Simulation summary

tetragonal strontium molybdate by GGA-PBEsol -> mh* (harmonic average over directions) 2.483 m₀
Y2AlSn2 (Immm) by GGA-PBEsol -> formation enthalpy -0.65 eV/atom
AlCoMn₂Sc₂ (C2/m, monoclinic) by PET-OMat-S (machine-learned potential) -> average volume per atom 14.8 Å^3/atom
Ir₂TiHf (P4/mmm, tetragonal), 1 + 1 superlattice by TPSS -> density of states N(E) averaged over approximately EF ± 0.4 eV 0.887 states/eV per atom